Computed values

Crystal & Space group & Case & Theory & Remark & Binding energy (positive if they attract) (Be_B(-1) + v_B(+1) → Be_B–v_B(0)) [eV] & Binding energy (positive if they attract) (Be_B(-1) + v_B(0) → Be_B–v_B(-1)) [eV] & Binding energy (positive if they attract) (Be_B(-1) + v_B(-1) → Be_B–v_B(-2)) [eV] \\
\hline
BN & F-43m & Be on B's site next to a vacancy of B & HSE06 & Be_B–v_B can rearrange into a lower defect & 0.64 & -0.09 & -0.58 \\